Simulation summary

Within DFT-PBEsol, cubic SrSc2Se4 [Fd-3m] is found to have an electron band mass of 0.60 m_0. Within DFT-PBEsol, Ca4O3F2 [C2/m] is found to have an electron band mass of 0.52 m_0. BaHfIrAl [F-43m] was studied in HSE03, where its electron band mass equals 0.23 m_0. cubic BeZn3S4 [P-43m] was studied in DFT-PBEsol, where its electron band mass equals 0.23 m_0.